DFT results

Crystal, Space group, System, Method, Result
tetragonal Cs2AgHgCl6, "I4/mmm, #139", -, r2SCAN+rVV10, electron band mass 1.20 mₑ
tetragonal LaPd12, "I4/mmm, #139", -, r2SCAN meta-GGA, Pd–Pd nearest-neighbor distance 2.62 angstrom; NN La–Pd separation 3.19 angstrom
hexagonal TiZnIn, "P63/mmc, #194", -, r2SCAN meta-GGA, elastic stiffness constant C11 180 GPa; elastic stiffness constant C12 81.6 GPa; elastic stiffness constant C13 43.9 GPa; elastic stiffness constant C33 171 GPa; elastic stiffness constant C44 65.3 GPa
HfMn4Ga, F-43m, -, r2SCAN meta-GGA, elastic stiffness constant C11 155 GPa; elastic stiffness constant C12 46.0 GPa; elastic stiffness constant C44 77.3 GPa
monoclinic NaGa2PaI8, "P2/m, #10", -, r2SCAN+rVV10, NN Pa–I separation 2.92 angstrom; NN Ga–I separation 2.95 angstrom; NN Na–I separation 3.17 angstrom
monoclinic K3InNp2S6, "C2/m, #12", -, r2SCAN+rVV10, Np 5f PDOS per atom integrated over occupied states 4.2; occupied Np 5f band center relative to the valence band maximum -0.68 eV; S 3p PDOS per atom integrated over occupied states 4.8; occupied S 3p band center relative to the valence band maximum -3.21 eV
tetragonal Sc2InSn2, "P4/mbm, #127", 119Sn Mössbauer resonance, r2SCAN meta-GGA, isomer shift (IS) at the Sn site relative to CaSnO3 or SnO2 1.92 mm/s; nuclear quadrupole splitting of Sn 1.39 mm/s; main component V_zz of the EFG tensor at Sn -16.7 ×10²¹ V/m²; asymmetry parameter η of the Sn EFG tensor 0.10
Zr2NiAu, Amm2, -, r2SCAN meta-GGA, modulus of rigidity (G) 32.6 GPa; elastic modulus (E) 91.1 GPa; transverse contraction ratio 0.40; mass density 9.76 g/cm³; K 145 GPa; elastic anisotropy index Aᵁ 8.5
Ti2CrNiIr2Al2, P-4m2, -, r2SCAN meta-GGA, volume-normalized absorption cross section of a small nanosphere in water (400–700 nm) 9.6 μm²/μm³; volume-normalized absorption cross section of a small nanosphere in water (700–1350 nm) 4.0 μm²/μm³
orthorhombic RbSi3As3, "Pbam, #55", -, r2SCAN+rVV10 shifted to the HSE06 gap, long-wavelength index of refraction 2.85; ε_inf 8.11; n(589 nm) 3.24; long-wavelength refractive-index anisotropy 0.293; Δn(589 nm) 0.410; direct absorption onset at α = 1 μm⁻¹ 2.02 eV
Ca2Pd3PtAl4, P-4m2, -, r2SCAN meta-GGA, main component V_zz of the EFG tensor at Ca 0.66 ×10²¹ V/m²; asymmetry parameter η of the Ca EFG tensor 0.61; absolute value of the nuclear quadrupole coupling constant of calcium 0.649 MHz; maximum calcium nuclear quadrupole resonance (NQR) frequency 0.134 MHz
orthorhombic SrCa2H6, "Immm, #71", -, r2SCAN shifted to the HSE06 gap, computed optical absorption onset relative to E_g 2.71 eV; direct absorption onset at α = 10 μm⁻¹ 4.31 eV; optical absorption coefficient for vertical transitions at a wavelength of 589 nm 0.00 per μm; theoretical maximum power conversion efficiency of a 0.5 μm thick solar cell from direct absorption 0.2 %
rhombohedral Tl2PbBeCl6, "R3, #146", -, r2SCAN+rVV10, heat of formation -1.4 eV/atom
rhombohedral K3ReTeO8, "R3m, #160", -, r2SCAN meta-GGA, in-plane (ab) electron effective mass 19 mₑ
VMo11, Immm, -, r2SCAN meta-GGA, interband ε_2 at 3 eV 24; interband ε_2 at 5 eV 18
rhombohedral ZnAlAsS, "R3m, #160", -, r2SCAN with spin–orbit coupling, spin-orbit-induced spin splitting in the valence band 0.00 meV; conduction-band spin splitting 0.00 meV